Calculated properties

Q: What does r²SCAN give for Ta (space group Im3̄m) ((112)[1̄1̄1] shear superimposed on a constant hydrostatic tensile stress of 2 GPa, other stress components relaxed, stress and strain relative to the hydrostatic state)?
A: The relative change in shear-plane spacing at 1.4% shear strain is 0.1 %, the relative change in shear-plane spacing at 3.5% shear strain is 0.3 %, the relative change in shear-plane spacing at 7% shear strain is 0.6 %, the relative change in shear-plane spacing at 10.5% shear strain is 0.9 % and the relative change in shear-plane spacing at 14% shear strain is 0.8 %.

Q: What does HSE give for substitutional iron on the gallium site (Fe_Ga) in InGaZnO₄ (indium gallium zinc oxide) (space group P2/m) (ordered cation distribution, stable (not metastable) configuration for each charge state) (remark: the supercell may bias an open shell's anisotropy; not checked against measurements)?
A: The strain derivative of the formation energy in charge state 0 under tensile biaxial strain in the (001) plane is -11 meV/% and the dE_f/dε (uniaxial stress ∥ [100], tensile ε > 0, q = 0) is 2 meV/%.

Q: What does CCSD(T)//ωB97X-D3(BJ) give for the gas-phase dissociative ionization e⁻ + BMe(NEt2) → BMe + NEt2⁺ (rearranged) + 2 e⁻ (remark: not checked against measurements)?
A: The thermodynamic threshold (T = 0 K) is 9.14 eV.

Q: What does PBE0-D3(BJ)//ωB97X-D3(BJ) give for the gas-phase dissociation Ru(CO)3(NCMe) → Ru(CO)2(NCMe) + CO (NCMe: acetonitrile) (remark: not checked against measurements)?
A: The dissociation energy at 0 K is 1.79 eV.

Task: estimate the r²SCAN+rVV10 result for the reaction Ru(EtCp)2 → C14H17Ru* + H* (dissociative adsorption) on clean Ru(0001) (cell cross-section 1.01 nm² parallel to the surface) (remark: crowded by its periodic images).
Answer: TS bond length of the H–C bond that is cleaved 1.54 Å and lower bound on the magnitude of the imaginary frequency at the transition state 1001 cm-1

Q: What does rev-vdW-DF2 give for SiOC(CF₃)(CHC(CF₃)(O)) adsorbed on the Ir (111) facet (remark: some starts fell apart, so it may be short-lived)?
A: The nearest surface Ir distance from adsorbate O is 2.04 Å, the nearest surface Ir distance from adsorbate C is 2.17 Å, the nearest surface Ir distance from adsorbate Si is 2.31 Å, the maximum O–C bond distance in the adsorbate is 1.47 Å, the maximum C-C bond length within the adsorbate is 1.55 Å and the d(O–Si) in the adsorbate is 1.66 Å.

Task: estimate the transition-state theory on r²SCAN+rVV10 result for MoCl5 adsorbed on a full inhibitor layer of trichloro(propyl)silane (bound by Si(nPr)Cl3 → SiC3H7Cl2* + Cl*; 1.7 per nm²) on TiN(100) (clean surface) (cell footprint 1.78 nm²) (remark: not checked against measurements; with estimated vibrations).
Answer: log10 of the prefactor of molecular desorption in s⁻¹ at 400 °C 19.3

Q: What does rev-vdW-DF2//r²SCAN+rVV10 give for the etch step *CuI + *I → CuI2(g) (the Cu is an adatom, and takes I from the terrace) on Cu(111) with a terrace I coverage of 1.1 nm⁻² (simulation cell with a 0.88 nm² cross-section parallel to the surface) (remark: not checked against measurements; its electronic state is in doubt; the open-shell product is less sure)?
A: The overall barrier height with desorption, max(E_j − E_i) for state j after state i is 3.31 eV.